DFT results

r²SCAN+U gives Co4O8Te (P-1) an energy separation between the spin-up and spin-down valence band maxima of 0.02 eV and an absolute difference between majority- and minority-spin CBM energies of 0.26 eV.
r²SCAN+U predicts that CoO7Rb2V2 (P-421m) has an energy separation between the spin-up and spin-down valence band maxima of 0.31 eV and an absolute difference between majority- and minority-spin CBM energies of 0.07 eV.
r²SCAN+rVV10 gives C20H28Cu3N4O16 (P-1) an energy separation between the spin-up and spin-down valence band maxima of 0.34 eV and an absolute difference between majority- and minority-spin CBM energies of 0.01 eV.
r²SCAN+U predicts that vanadyl selenite (P21/c) has an energy separation between the spin-up and spin-down valence band maxima of 1.05 eV and an absolute difference between majority- and minority-spin CBM energies of 0.72 eV.